Simulation summary

We ran BLYP on the (100) face of Ta2Ni3 (space group #129) (film thickness 9.4 Å) and found that its density of states within about 0.2 eV of the Fermi level is 0.889 states/eV per atom.
When the (110) surface of RuRhPt2Al4 (space group P4mm) (6.5 Å film) is calculated with GGA-PBEsol, the density of states within about 0.2 eV of the Fermi level is 0.374 states/eV per atom.
We ran GGA-PBEsol on the (100) surface of RbNa2NiO2 (space group I4/mmm) (9.3 Å film) and found that its density of states within about 0.2 eV of the Fermi level is 0.773 states/eV per atom, its spin polarisation near the Fermi level is -99.87 % and its largest spin moment on one atom is 0.833 μB.
We ran HSE on the (110) face of TiNbO4 (space group #109) (film thickness 4.7 Å) and found that its density of states within about 0.2 eV of the Fermi level is 0.197 states/eV per atom.
We ran r²SCAN on a (110)-oriented slab of Ti2MoAl (thickness of about 14 Å, with substitution of the outermost Ti by Nb) and found that its density of states within about 0.2 eV of the Fermi level is 0.721 states/eV per atom.
We ran r2SCAN+SOC on the (11-20) face of Pt2ZnGe2 (space group #164) (film thickness 8.6 Å) and found that its density of states within about 0.2 eV of the Fermi level is 0.261 states/eV per atom.
We ran HSE on the (110) face of ScZrRuAg (space group #99) (film thickness 6.7 Å) and found that its density of states within about 0.2 eV of the Fermi level is 0.549 states/eV per atom.
We ran r²SCAN on the (010) face of CrMoAs2 (space group #26) (film thickness 12.5 Å) and found that its density of states within about 0.2 eV of the Fermi level is 0.742 states/eV per atom.
When Gd2Au2Sn (space group #127) is calculated with LDA+U, the density of states within about 0.2 eV of the Fermi level is 0.479 states/eV per atom, the spin polarisation near the Fermi level is 3.83 % and the largest spin moment on one atom is 6.939 μB.
We ran r²SCAN on a (11-20) film of Ta3TiC4 (about 8 Å thick ({110} on the underlying cubic axes), with W for the outermost Ta) and found that its density of states within about 0.2 eV of the Fermi level is 0.434 states/eV per atom.
We ran TASK on the (10-10) face of Pt5Al (space group #189) (film thickness 4.1 Å) and found that its density of states within about 0.2 eV of the Fermi level is 1.387 states/eV per atom.
When ScAgGe (space group P-6m2) is calculated with HISS, the density of states within about 0.2 eV of the Fermi level is 0.130 states/eV per atom.
We ran HSE on the (110) surface of AuAgIn (space group I4mm) (9.0 Å film) (remark: doubtful) and found that its density of states within about 0.2 eV of the Fermi level is 0.222 states/eV per atom.
When the (110) face of RhCu4Al5 (space group #83) (film thickness 9.3 Å) is calculated with HISS, the density of states within about 0.2 eV of the Fermi level is 0.248 states/eV per atom.
When the (100) surface of LaNi9In2 (space group P4/mbm) (4.1 Å film) is calculated with r²SCAN, the density of states within about 0.2 eV of the Fermi level is 0.878 states/eV per atom, the spin polarisation near the Fermi level is -58.06 % and the largest spin moment on one atom is 0.630 μB.
We ran optB88-vdW on the (110) face of TiNb2Cu (space group #99) (film thickness 6.9 Å) and found that its density of states within about 0.2 eV of the Fermi level is 1.118 states/eV per atom.
When the (10-10) surface of Pt3GeBi5 (space group P31m) (22.7 Å film) is calculated with r²SCAN, the density of states within about 0.2 eV of the Fermi level is 0.407 states/eV per atom.
When the (100) face of Sc2MnRh3 (space group #65) (film thickness 8.7 Å) is calculated with r²SCAN, the density of states within about 0.2 eV of the Fermi level is 0.495 states/eV per atom, the spin polarisation near the Fermi level is -14.89 % and the largest spin moment on one atom is 4.341 μB.
When Ru2CuAl3 (space group #123) is calculated with HSE, the density of states within about 0.2 eV of the Fermi level is 0.212 states/eV per atom.
When a (110) film of Ta3Cr (about 9 Å thick, with W for the outermost Cr) is calculated with GGA-PBEsol, the density of states within about 0.2 eV of the Fermi level is 0.968 states/eV per atom.
When the (110) face of TaMo (space group #47) (film thickness 11.7 Å) is calculated with LDA, the density of states within about 0.2 eV of the Fermi level is 0.742 states/eV per atom.
When the (110) face of YZrZn2 (space group #123) (film thickness 9.6 Å) is calculated with LDA, the density of states within about 0.2 eV of the Fermi level is 0.959 states/eV per atom.
When the (11-20) surface of Sc2SiSe (space group R-3m) (11.3 Å film) is calculated with r²SCAN, the density of states within about 0.2 eV of the Fermi level is 0.295 states/eV per atom.
When the (100) face of BaRh2GaAs (space group #107) (film thickness 8.4 Å) is calculated with HSE, the density of states within about 0.2 eV of the Fermi level is 0.392 states/eV per atom.
When the (10-10) face of ScAl2 (space group #194) (film thickness 9.2 Å) is calculated with GGA-PBEsol, the density of states within about 0.2 eV of the Fermi level is 0.809 states/eV per atom.
When the (11-20) surface of IrRhNi2Al4 (space group R-3m) (6.2 Å film) is calculated with HSE, the density of states within about 0.2 eV of the Fermi level is 0.342 states/eV per atom.
We ran SG4 on Mg2Au4AgAl (space group #166) and found that its density of states within about 0.2 eV of the Fermi level is 0.261 states/eV per atom.
We ran r²SCAN on the (10-11) face of HfCo2P2 (space group #164) (film thickness 13.9 Å) and found that its density of states within about 0.2 eV of the Fermi level is 0.829 states/eV per atom.
We ran HSE on the (10-10) face of RhZn2Al6 (space group #189) (film thickness 6.1 Å) and found that its density of states within about 0.2 eV of the Fermi level is 0.330 states/eV per atom.
When the (001) surface of LaNi4In6 (space group I-42m) (14.2 Å film) is calculated with GGA-PBEsol, the density of states within about 0.2 eV of the Fermi level is 0.734 states/eV per atom.
We ran r²SCAN on the (11-20) face of FeCo2Ni (space group #160) (film thickness 6.2 Å) and found that its density of states within about 0.2 eV of the Fermi level is 0.795 states/eV per atom, its spin polarisation near the Fermi level is -68.89 % and its largest spin moment on one atom is 3.253 μB.
We ran GGA-PBEsol on the (110) face of AgAuSn (space group #216) (film thickness 13.6 Å) and found that its density of states within about 0.2 eV of the Fermi level is 0.449 states/eV per atom.